Computed values

BHOC(CH$_{3}$)(CHC(CH$_{3}$)(O))/Pt(111) was studied in RPBE//rev-vdW-DF2 (remark: the same calculation in rev-vdW-DF2 missed its lab check), where its formation energy (against BH3(g), H2O(g), CH4(g) and H2(g)) equals 4.85 eV.
Pb-substituted anatase TiO$_{2}$ with 1 Pb on the Ti sublattice and 1 vacancy on the O sublattice per 16 f.u. (lowest-energy configuration found, zero stress, space group Pm, axes of the ideal anatase cell with a ≤ b) was studied in LDA (remark: the same calculation in r2SCAN+rVV10 missed its lab check), where its soft-mode share of the ionic permittivity along c equals 0.36.
Within HSE06-D3(BJ)//r2SCAN+rVV10 with a ωB97M-V cluster correction, the etch step (*N)SiF3 + H2O(g) → *NH + SiF3(OH)(g) (H2O breaking the last Si-N back bond; once the site has reacted with 2 HF; the site also has a dative bond to *NH2) on (10$\bar{1}$0) face of beta-Si$_{3}$N$_{4}$ carrying 4.5 NH$_{2}$ and 4.5 NH groups per square nanometer (lateral cell size: 1.32 nm²) (remark: r2SCAN+rVV10 missed its lab check on barriers; a higher saddle may lie on the way) is found to have an activation barrier (from the adsorbed state) of 0.91 eV and a transition-state energy (relative to the separated reactants) of 0.29 eV.
Within PBEsol on HSE06 geometries, a F dopant on an O site adjacent to a Zn dopant on an In site in bixbyite indium oxide (No. 206) (charge +1, spin 1/2, on the In site with 6 O at a mean 2.19 Å, about C1 symmetry, nucleus: Zn with 5 O at 2.04 to 2.12 Å, part of the defect, 2.06 Å from the atom with the most spin) (remark: the isotropic part lacks core polarization) is found to have an isotropic ⁶⁷Zn hyperfine coupling a of -36.7 MHz and an axial ⁶⁷Zn hyperfine coupling b (A∥ = a + 2b) of -8.32 MHz.
A N dopant on an O site adjacent to interstitial Li in α-quartz silica (charge -1, spin 1/2, about C1 symmetry, nucleus: O with 2 Si at 1.60 to 1.66 Å, 1.66 Å from the atom with the most spin) was studied in DD-PBE0 on HSE06 geometries (remark: this charge is never the stable one), where its isotropic ¹⁷O hyperfine coupling a equals -71.1 MHz, its axial ¹⁷O hyperfine coupling b (A∥ = a + 2b) equals -3.36 MHz, its quadrupole coupling eQVzz/h of ¹⁷O equals -5.94 MHz and its net spin on the atom (in its Voronoi cell) equals 0.034 electrons.
Nb_2 cluster on monolayer MoSe$_{2}$ (before reaction with the surface) was studied in rev-vdW-DF2 (remark: the same calculation in r2SCAN+rVV10 missed its lab check; rests on an intact structure that is metastable against reacting with the surface), where its energy of the heaped or upright form less the flat-lying form equals 0.75 eV.
Interstitial Cl in Ta2AlC (P63/mmc) (under 1 bar of Cl2, if no compound forms) was studied in r²SCAN (remark: not checked against measurements), where its log10 of the solubility in Cl atoms per host atom (100 °C) equals -34.7, its log10 of the solubility in Cl atoms per host atom (400 °C) equals -21.6 and its log10 of the solubility in Cl atoms per host atom (800 °C) equals -15.4.
Within PBEsol on HSE06 geometries, a Si dopant on an As site adjacent to a Si dopant on an As site in GaAs (gallium arsenide) (charge -1, spin 1/2, about C2v symmetry, nucleus: Si with 4 Ga at 2.38 to 2.44 Å, part of the defect and with the most spin, mean of 2 alike) (remark: probably depends on the cell's size) is found to have a net spin on the atom (in its Voronoi cell) of 0.096 electrons.
A Sc dopant on a Sn site in rutile tin dioxide (charge +1, spin 1, about C2v symmetry, nucleus: Sn with 6 O at 2.04 to 2.07 Å, 4.73 Å from the atom with the most spin, mean of 2 alike) was studied in HSE (remark: the isotropic part lacks core polarization), where its isotropic ¹¹⁹Sn hyperfine coupling a equals 5.63 MHz and its axial ¹¹⁹Sn hyperfine coupling b (A∥ = a + 2b) equals 0.08 MHz.
The recoil ejection of Ti from the surface of bare TiN(100) + 22.4 O/nm² (Ti sitting 2.15 Å below the top atom, 5-fold coordinated to substrate O, one run after a 14.77 eV kick straight out along the normal, lateral cell area 0.71 nm², 0 K) was studied in r2SCAN molecular dynamics, where its gain in potential energy (at 68 fs) equals 11.03 eV, its gain in potential energy (at 87.58 fs) equals 11.13 eV, its gain in potential energy (at 108.37 fs) equals 10.65 eV and its gain in potential energy (at 130.83 fs) equals 11.37 eV.
Within r²SCAN, an O vacancy (charge 0) in amorphous In-Ga-O with In:Ga = 2:1 (remark: not checked against measurements; a learned potential made the glass; with the core hole its sign may differ; some sites may ionize in a larger cell; some sites aren't minima in HSE06; some sites include a lasting rearrangement of the glass) is found to have an initial-state O 1s binding-energy shift (averaged over the O within 4 Å of the defect, relative to the same atoms without it, mean over 29 sites) of 0.04 eV, an initial-state O 1s binding-energy shift (averaged over the O within 4 Å of the defect, relative to the same atoms without it, lowest of 29 sites) of -0.21 eV, an initial-state O 1s binding-energy shift (averaged over the O within 4 Å of the defect, relative to the same atoms without it, highest of 29 sites) of 0.30 eV and a scatter (1σ) of the initial-state O 1s binding-energy shift (among 29 sites, each averaged over the O within 4 Å of the defect, relative to the same atoms without it) of 0.09 eV.
Within r²SCAN, hexagonal AlN (P63mc) with Si substituting for 2.78% of the Al atoms (1.3×10²¹ cm⁻³) (periodic array of neutral dopants, at the undoped r2SCAN lattice, site symmetry m) (remark: not checked against measurements; another form is close in energy, and other methods may prefer it) is found to have a mean linear lattice strain if the cell were freed of -0.051 %, a lattice strain along c if the cell were freed of 0.244 %, a lattice strain perpendicular to c if the cell were freed of -0.199 %, a linear lattice strain per dopant density of -0.38 Å³ and a computed change in the band gap from the dopants' lattice strain alone of 0.038 eV.
Within rev-vdW-DF2, CH$_{3}$O on EtCp-precovered Ir(211) (1.6 EtCp/nm²) (periodic surface cell of 1.82 square nanometres) is found to have a shortest bond from adsorbate O to surface Ir of 2.11 Å, a C-H bond length within the adsorbate of 1.10 Å and a C-O bond length within the adsorbate of 1.44 Å.
Within HSE06 on r2SCAN+rVV10 geometries, a 6-layer stack of BN in Ab Bc Ab Ca Bc Ca stacking (sites lettered from the bottom, anions in capitals) (remark: not checked against measurements) is found to have a valence band maximum relative to the vacuum above (at 0.95 of the way from Γ to K) of -6.556 eV, a share of the valence band maximum on layer 1 from the bottom of 0.00 %, a share of the valence band maximum on layer 2 from the bottom of 0.00 %, a share of the valence band maximum on layer 3 from the bottom of 0.00 %, a share of the valence band maximum on layer 4 from the bottom of 8 % and a share of the valence band maximum on layer 5 from the bottom of 76 %.
An O atom (of a hydroxyl; neighbours Ga at 1.96 Å (which has 5 O), Ga at 2.22 Å (5 O), In at 2.29 Å (4 O); H at 0.972 Å; 0.97 Å from the defect) at interstitial H (charge -1; as a hydroxyl; nearest metals Ga at 2.5 Å, Ga at 2.5 Å, Ga at 2.8 Å, In at 2.8 Å and In at 3.0 Å) in amorphous multicomponent oxide with In, Ga and Zn cations in a mole ratio of 1:2:1 was studied in HSE06 on r2SCAN geometries (remark: such values missed their lab check; a learned potential made the glass; it may ionize in a larger cell; metals trap two of the electrons, and in HSE06 such forms are almost never as stable as charge +1; includes a lasting rearrangement of the glass), where its quadrupole coupling C_Q of ¹⁷O equals -5.88 MHz and its field-gradient asymmetry η equals 0.59.
An ordered monolayer of the thiol C6HF5S (R-SH → RS* + ½ H2, R = pentafluorophenyl) on (0001) face of bare ruthenium (Γ = 3.17 molecules nm⁻², 2/cell) was studied in rev-vdW-DF2 (remark: this kind of calculation missed its lab check; such changes were mostly too negative; a ring has leant over, and binds through its carbons), where its change in work function on coating equals 0.14 eV.